DFT results

When Ga3CoHoGe [I4mm, tetragonal] is calculated with r2SCAN+rVV10, the bulk modulus is 104 GPa.